Within r²SCAN, AuBaCuP4 [Fdd2, No. 43] is found to have a volume of 22.1 Å³ per atom. Within r²SCAN, a (110)-oriented GaNi8Pt2 surface [C2/m, No. 12] (6.9 Å thick) is found to have a net moment of 0.53 μB per atom. Within r2SCAN+rVV10, a neutral Pd-on-Fe antisite defect (site 1 of 4) in Fe15Pd [Pm-3m, No. 221] (simulation box of 32 atoms) is found to have a density of states within about 0.4 eV of the Fermi level of 0.596 states/eV per atom, a spin polarisation near the Fermi level of -56.58 %, a net spin moment of the cell of 79.26 μB and a largest spin moment on one atom of 2.929 μB. Within LDA, Al2MoRh3 [P4/mmm, No. 123] is found to have a density of states within about 0.2 eV of the Fermi level of 0.401 states/eV per atom. Within rVV10, a Ge dopant on a Si site in orthorhombic S2Si (substitution level 1/16) is found to have a computed widest gap near the Fermi level of 2.154 eV and a computed gap between filled and empty levels of 2.154 eV. AgCuIn2Se4 [I-42m, No. 121] was studied in HSE06 (remark: doubtful: it includes the strain energy of another functional's geometry), where its energy of formation equals -0.56 eV per atom. A neutral Si-on-Mo antisite (14-fold site) in Mo3Si4 [I4/mmm] (35-atom cell) was studied in r²SCAN, where its mean outward shift of the defect site's first shell of neighbours equals 0.012 Å and its largest shift of a host atom equals 0.046 Å. Within PBEsol+SOC, the neutral Sn vacancy in GeHfO8Sn2 [Cmmm, No. 65] (simulation box of 24 atoms) (remark: doubtful: the moment doesn't fit the electron count, so bands are partly filled on this k-mesh) is found to have a net spin moment of the cell of 2.157 μB, a largest spin moment on one atom of 0.387 μB and a largest orbital moment on one atom, in size of 0.005 μB. The (110) surface of Hf3ZrPd2 [P4mm] (4.6 Å film) was studied in r²SCAN, where its mean distance to the nearest neighbour equals 2.693 Å, its distance between the film's outermost nuclei equals 2.573 Å and its shortest distance between two atoms equals 2.587 Å. GeHfSn2Zr5 [Amm2, No. 38] was studied in SevenNet-0 (machine-learned potential), where its volume equals 22.3 Å³ per atom. A neutral He interstitial defect in CaMg11Pd [P-1, No. 2] (simulation box of 26 atoms) was studied in PBEsol, where its density of states within about 0.4 eV of the Fermi level equals 0.468 states/eV per atom. GeSiZr4 [P4/mcc, No. 124] was studied in PET-OMat-S (machine-learned potential), where its energy of formation equals -0.76 eV per atom. Within r²SCAN, Rh4NiPdZn6 [I4/mmm] is found to have a volume of 13.2 Å³ per atom. Within BLYP, a Cd dopant on a Mg site (next to 4 In and 8 Mg) in AlInMg6 [P4/mmm, No. 123] (substitution level 1/24) (remark: doubtful: it includes the strain energy of another functional's geometry) is found to have a substitution energy of 0.02 eV. Within SCAN+rVV10, a (001)-oriented Ge6Ta2W surface [C222, No. 21] (20.1 Å thick) is found to have a work function of 4.41 eV. Within SevenNet-0 (machine-learned potential), a neutral H interstitial defect in MgO3Zn2 [I-4m2, No. 119] (relative to the pure elements, supercell of 30 atoms) is found to have a defect formation energy of 1.02 eV. Within HSE06, a (110)-oriented CdPb2SnTe4 surface [P4mm, No. 99] (6.3 Å thick) is found to have a computed band gap of 0.68 eV. Within r²SCAN, a (11-20)-oriented Cd4HgS2Se3 surface [R3m, No. 160] (4.2 Å thick) is found to have an electron affinity of 3.83 eV. Within PBEsol, a neutral Pd-on-Ga antisite in Zr2Pd2Cu2GaAl [P-4m2] (32-atom cell, from the pure elements) is found to have a defect formation energy of 0.52 eV. Within PBEsol, the (110) surface of Pt2Ni3Al5 [P2/m] (5.4 Å film) is found to have a surface energy of 1.99 J/m². The (100) surface of LaPdZnGe2 [I-4m2] (8.4 Å film) was studied in r2SCAN+SOC, where its density of states within about 0.2 eV of the Fermi level equals 0.443 states/eV per atom. Within r2SCAN+D3(BJ), Al substituting for Pt in L12 Pt3Sn [Pm-3m] (1 in 24) is found to have a density of states within about 0.4 eV of the Fermi level of 0.339 states/eV per atom. Within HSE06, W6CoRh5 [P1] is found to have a density of states within about 0.4 eV of the Fermi level of 0.612 states/eV per atom. Within rMS-RPBEl, a neutral H interstitial defect in IrPt7 [Fm-3m, No. 225] (32-atom supercell, Ir-rich conditions) (remark: doubtful: it includes the strain energy of another functional's geometry) is found to have a defect formation energy of 0.77 eV.